Calculated properties

crystal	space group	case	functional	strong-absorption onset (α = 10 μm⁻¹) [eV]	reflectivity at 589 nm [%]	real refractive index (589 nm)	extinction coefficient at 589 nm	real refractive index (193 nm)	extinction coefficient at 193 nm
BaOsSbO6	P312	-	MS-B86bl	2.789	16.53	2.370	0.005	2.456	0.923
LaScOS2	P4/nmm	on the lattice of LaScOSe2	DFT-HSE06	3.367	19.25	2.563	0.020	1.958	1.198
SrPbPI	Pmm2	lattice parameters set to SrPbPBr values	HISS	2.283	27.21	3.148	0.304	1.397	1.686
Al2SeSCl2	Pm	uniaxial [010] strain of +1.2%	r²SCAN+D4	4.936	12.07	2.065	0.000	2.645	1.629